Simulation summary

t-Hf0.5Zr0.5O2:La (P42/nmc) with 12.5% La on the cation sublattice and 3.12% charge-compensating V_O on the O sublattice, lattice-matched to the polar phase's (111) plane under +2% biaxial strain, own minimum-energy orientation, cation disorder from a single Hf14Zr14La4O62 SQS | DFT-LDA (remark: not checked against measurements; the tetragonal cell is distorted, and is tetragonal only on average) | theoretical VBM–CBM gap (counting any defect levels) 3.85 eV
non-crystalline InGaZnO4, O atom (bonded to 1 In, 2 Ga and 1 Zn at 1.85 to 2.40 Å), no defects, quench #1 | r2SCAN with semicore states (remark: such values missed their lab check; a learned potential made the glass) | ¹⁷O quadrupolar coupling constant C_Q 3.99 MHz
gaseous FeBr | PBE0-D3(BJ) (remark: a ground state's spin is unsure) | permanent dipole moment 4.33 D | energy of the highest occupied molecular orbital -5.58 eV | theoretical HOMO/LUMO gap, ΔE_H-L 2.36 eV | zero-point vibrational energy (ZPVE) 1.9 kJ mol⁻¹ | S°(298 K) 260 J/(mol K) | strongest IR band position (harmonic) 311 cm⁻¹
filled skutterudite LaFe4P12, structure optimized with r2SCAN | LAK | areal ballistic conductance for transport normal to the (001) plane 0.194 ×10¹⁵ S/m² | areal ballistic conductance for transport normal to the (110) plane 0.205 ×10¹⁵ S/m² | areal ballistic conductance for transport normal to the (111) plane 0.214 ×10¹⁵ S/m²